First-principles data

Task: estimate the harmonic transition-state theory on optB88-vdW//rev-vdW-DF2 result for cyclo[CCHCHCH(O)CHCH]* + O* → cyclo[CCCHCH(O)CHCH]* + OH* on Ru(101̄5) (remark: the same calculation in rev-vdW-DF2 missed its lab check on barriers).
Answer: log10 k_fwd (s⁻¹ per site, unit coverages) at 200 °C -2.8, log10 k_fwd (s⁻¹ per site, unit coverages) at 300 °C 0.1, log10 k_fwd (s⁻¹ per site, unit coverages) at 400 °C 2.1 and log₁₀(k_−1/s⁻¹), reverse step, per site with θ = 1 for each reacting adsorbate, T = 300 °C 2.8

Task: estimate the harmonic transition-state theory on rev-vdW-DF2 result for the reaction SiH2OC(CH3)(CHC(CH3)(O))* → SiHOC(CH3)(CHC(CH3)(O))* + H* on Mo(321) (remark: this method missed its lab check on barriers).
Answer: log10 of the rate constant of the forward reaction in s⁻¹ at 200 °C 12.3, log10 of the rate constant of the forward reaction in s⁻¹ at 300 °C 12.5, log10 of the rate constant of the forward reaction in s⁻¹ at 400 °C 12.6 and log₁₀(k_−1/s⁻¹), reverse step, per site with θ = 1 for each reacting adsorbate, T = 300 °C 8.0